Calculated properties

[r2SCAN meta-GGA] PtNi3Si4 (P21/m), Nb as a dilute alloying solute (remark: it replaces Pt): heat of solution ΔH_sol at the solubility limit = 1.68 eV, solute-induced volume change = 3.3 Å³ per solute atom
[r2SCAN+rVV10] TmO2H2Cl (P21/m), (10-1)-oriented surface, top layer O, then H: surface energy γ = 0.65 J/m²
[HSE06 hybrid DFT] Nb3TeI7 (P3m1), niobium vacancy (remark: further charges may be stable): (0/-) thermodynamic transition level above the valence band edge = 0.60 eV, (0/-) thermodynamic transition level below the conduction band edge = 0.57 eV
[r2SCAN meta-GGA] monoclinic strontium monoaluminate, Al–Sr antisite pair, charge: 0 (remark: ends as another defect, in which an exchanged atom lies far from the site that it was given): energy required to interchange two atoms on nearby lattice sites = 4.39 eV
[r2SCAN meta-GGA] scheelite-type lutetium vanadate (I41/a), neutral oxygen vacancy, O-rich: formation energy = 5.21 eV
[r2SCAN with HSE06 band edges] Mg3Ba2F10 (C2/m), lithium dopant on a magnesium site, site 4i at 0.32 0 0.98 (remark: further charges may be stable): no-phonon line energy for electron trapping by the defect in charge state 0 = 6.73 eV, relaxation energy for electron capture in charge state 0 = 2.77 eV, average phonon energy for electron capture in charge state 0 = 46 meV, lower limit of the Huang-Rhys parameter for electron capture at q = 0 = 59.6, classical nonradiative multiphonon (NMP) barrier for electron capture in charge state 0 = 1.42 eV, PL band maximum ħω_max for radiative capture of a CBM electron in charge state 0 = 3.96 eV
[r2SCAN meta-GGA] full-Heusler SnMnCu2, (100)-oriented surface, top layer a half layer of Cu, then MnSn: WF = 4.31 eV
[r2SCAN with HSE06 band edges] chalcopyrite AlGaP2, phosphorus vacancy (remark: further charges may be stable): (3+/+) thermodynamic transition level above the valence band edge = 0.27 eV, (3+/+) thermodynamic transition level below the conduction band edge = 2.01 eV, (+/-) thermodynamic transition level above the valence band edge = 1.45 eV, (+/-) thermodynamic transition level below the conduction band edge = 0.83 eV
[r2SCAN meta-GGA] TlTi2C MAX phase, (10-10)-oriented surface, top layer Tl (out of Ti2Tl), then 2 Ti (out of Ti2Tl) and 2 C: WF = 3.99 eV
[r2SCAN with HSE06 band edges] MgSr2H6 (P-3m1), lithium dopant on a strontium site, in equilibrium with the phases into which the crystal would decompose: defect formation energy ΔHD,q (q = +1, EF = EV) = 0.84 eV, defect formation energy ΔHD,q (q = -1, EF = EV) = 3.48 eV
[r2SCAN meta-GGA] eringaite (calcium scandium silicate), Ca–Sc antisite pair, charge: 0: energy required to interchange two atoms on nearby lattice sites = 1.88 eV
[r2SCAN with HSE06 band edges] Ca5SrS6 (C2/m), sulfur interstitial: N_unpaired (q = +1) = 1, N_unpaired (q = 0) = 0.00, N_unpaired (q = -2) = 0.00
[PBE0] α-quartz silicon(IV) oxide, magnesium–potassium defect pair (Mg_{Si}–K_{i}) (remark: the host may rearrange around Mg_Si–K_i(+1); Mg_Si–K_i(+1) may not be converged; the host may rearrange around Mg_Si(0)): E_bind ((Mg_{Si}–K_{i})⁺ formed from Mg_{Si}⁰ + K_{i}⁺, > 0 is attractive) = 1.91 eV
[r2SCAN meta-GGA] 4H-carborundum (P63mc), boron–germanium defect pair (B_{C}–Ge_{Si}): ΔE relative to the closest pair (lowest found, q = -1, d = 3.61 Å) = 0.15 eV
[r2SCAN+rVV10 with HSE06 band edges] orthorhombic silicon(IV) selenide, chromium dopant on a silicon site, in the growth that favours it most (remark: further charges may be stable): midgap formation energy = 1.32 eV
[HSE06 hybrid DFT] anti-K2NiF4-type Ba4As2O, (001)-oriented surface, top layer Ba, then As, from the bulk band edges: electron affinity (EA) = 2.16 eV